Calculated properties

Crystal; Symmetry; Case; Theory; Remark; Work function [eV]; measured
Co₄Ni(010) slab; #71; 5.2 Å slab; r²SCAN; -; 4.52; -
dinickel silicide (Ni₂Si); #129; (100) surface plane, 11.9 Å slab; r²SCAN; -; 4.75; Ni2Si (Pnma): work function = 4.94 eV
Pt₇Pd₂(0001) slab; #162; 20.3 Å slab; r²SCAN+rVV10; -; 5.82; -
La₃In₂Ge; -; thin (10-10)-oriented layer, roughly 9 angstroms thick, using the ordered phase's crystallographic axes; r²SCAN; -; 3.06; -
PtNi₆Zn₂(100) slab; #12; 15.1 Å slab; vdW-DF; -; 3.86; -
Pd₅Au₄Bi(110) slab; #123; 7.1 Å slab; WC; doubtful: the cells may differ in a second way, such as a distortion that only some of them made, so their differences needn't come from the stated change; 5.10; -
NbVRu2; P4/mmm; (110) surface, 6.2 Å film; r²SCAN; -; 4.66; -
FePd₃Cu(010) slab; #63; 8.9 Å slab; HSE; doubtful; 4.70; -
NbMoN(11-20) slab; #156; 4.6 Å slab; WC; -; 3.41; -
ordered Ba₀.₅Sr₀.₅Al(110) slab; #63; 8.8 Å slab; mBEEF; -; 2.85; -
YTaGe; P4/nmm; (100) surface, 6.0 Å film; DFT-LDA; -; 3.92; -
TaW₄Ir₅(110) slab; #123; 5.9 Å slab; r²SCAN+rVV10; -; 4.91; -
PtAuAg₂(11-20) slab; #187; 8.4 Å slab; HSE; -; 4.33; -
Au₆CuSn₁₂(10-11) slab; #148; 7.7 Å slab; GGA-PBEsol; -; 4.24; -
ZrTa₂NbN₄(11-20) slab; #187; 7.5 Å slab; HISS; -; 4.08; -
LaAuN(100) slab; #129; 7.3 Å slab; GGA-PBEsol; -; 3.07; -